Computed values

Within r2SCAN+rVV10, YBi₂Cu₂O₄Se₂ (I4/mmm, no. 139) is found to have an orientation-averaged linear expansion coefficient α(300 K) of 12.4 ppm/°C, a mean αL (300–1000 K) of 13.2 ppm/°C, a coefficient of thermal expansion at room temperature in the full quasiharmonic approximation of 13.2 ppm/°C, a mean Gruneisen coefficient γ(300 K) of 1.18, a rate of pressure rise with temperature at constant volume at room temperature of 2.6 MPa/K and a zero-point lattice expansion ΔV/V of 0.56 % of volume.
Experiment gives LaAlO3 (R-3c) a linear thermal expansion coefficient of 10 10⁻⁶/K (pseudocubic perovskite, single crystal). rhombohedral LaAlO₃ (R3̄c, no. 167) was studied in r²SCAN, where its orientation-averaged linear expansion coefficient α(300 K) equals 8.0 ppm/°C, its mean αL (300–1000 K) equals 9.6 ppm/°C, its coefficient of thermal expansion at room temperature in the full quasiharmonic approximation equals 8.3 ppm/°C, its mean Gruneisen coefficient γ(300 K) equals 1.64, its rate of pressure rise with temperature at constant volume at room temperature equals 4.7 MPa/K and its zero-point lattice expansion ΔV/V equals 0.80 % of volume.
When Ta2C (P-3m1) is measured, the linear thermal expansion coefficient is 7.8 10⁻⁶/K. alpha-Ta₂C (P3̄m1, no. 164) was studied in r²SCAN, where its orientation-averaged linear expansion coefficient α(300 K) equals 4.4 ppm/°C, its mean αL (300–1000 K) equals 5.0 ppm/°C, its coefficient of thermal expansion at room temperature in the full quasiharmonic approximation equals 4.4 ppm/°C, its mean Gruneisen coefficient γ(300 K) equals 1.47, its rate of pressure rise with temperature at constant volume at room temperature equals 3.5 MPa/K and its zero-point lattice expansion ΔV/V equals 0.35 % of volume.
Within r2SCAN+rVV10, Ba4In2Te2S5 (P4/mbm) is found to have an orientation-averaged linear expansion coefficient α(300 K) of 15.9 ppm/°C, a coefficient of thermal expansion at room temperature in the full quasiharmonic approximation of 17.2 ppm/°C, a mean Gruneisen coefficient γ(300 K) of 1.36, a rate of pressure rise with temperature at constant volume at room temperature of 1.8 MPa/K, a zero-point lattice expansion ΔV/V of 0.43 % of volume and a V(300 K) of 30.21 Å^3/atom.